Computed values

## strontium tungsten oxide Sr₃W₂O₉ (space group C2/c, No. 15), (110) facet, terminated by a half layer of O over O, W, SrO, a half layer of O and SrO
DFT (r2SCAN) results
Δz of surface O (positive away from the slab center): 0.31 angstrom

## sodium strontium osmium oxide NaSr₂OsO₆ (space group P2₁/c, No. 14), (101̄) facet, terminated by O over O and O
DFT (r2SCAN) results
Δz of surface O (positive away from the slab center): -0.14 angstrom

## black phosphorus(010), terminated by P over P
r2SCAN+rVV10 results
Δz of surface P (positive away from the slab center): -0.01 angstrom

## MgZn2-type Ru₂Sc(0001), terminated by a half layer of Ru over Sc
DFT (r2SCAN) results
Δz of surface Ru (positive away from the slab center): -0.21 angstrom